DFT results

monoclinic CaSeF (C2/m) was studied in HSE, where its computed electronic band gap equals 3.26 eV. Within r²SCAN, YPt4Ag (F-43m) is found to have a computed electronic band gap of 0.00 eV. cubic calcium aluminum tin oxide (Ca₆AlSnO₂) (Fm3̄m) (+3% (001) biaxial strain) was studied in HSE, where its computed electronic band gap equals 0.00 eV. Within PBE0-1/3, triclinic C₁₂H₁₀CuN₁₂ (P1̄) (+1.5% (001) biaxial strain) is found to have a computed electronic band gap of 5.74 eV. Within GGA-PBEsol, triclinic intermetallic CoNiAl₁₂ (P1̄) (+2.4% [001] uniaxial strain, lateral dimensions fixed) is found to have a computed electronic band gap of 0.00 eV. cubic zinc nitride (Zn₄N) (Pm3̄m) was studied in HSE, where its computed electronic band gap equals 0.00 eV. FeZn5Cd (Ama2) was studied in GAM, where its computed electronic band gap equals 0.00 eV. trigonal BaLuP₂O₈ (P3̄m1) (-2% (0001) biaxial strain) was studied in HSE03+SOC, where its computed electronic band gap equals 0.00 eV.